First-principles data

Crystal & Space group & Case & Theory & Result \\
\hline
Mg2Zn3Te5 & I-4m2 & neutral Zn-on-Mg antisite, 30-atom cell & r2SCAN meta-GGA & mean outward relaxation of the nearest neighbours around the defect -0.110 Å; largest displacement magnitude among host-lattice atoms 0.111 Å \\
Hf$_2$S$_4$Se$_2$Zr & P1, #1 & Ti on the Zr site (Ti$_{\mathrm{Zr}}$), 1 out of 4 & DD-RSH-CAM & calculated max. energy gap near E$_F$ 1.556 eV; calculated highest occupied to lowest unoccupied eigenvalue gap 1.556 eV \\
AgZn$_5$ & P-62m, #189 & - & DFT (PBEsol) & density of states within about 0.4 eV of the Fermi energy 0.192 states/eV per atom \\
InAl3P3Sb & R3m & Mg substituting for Al (next to 4 P), 1 in 12 & optPBE-vdW & energy of substitution 0.14 eV \\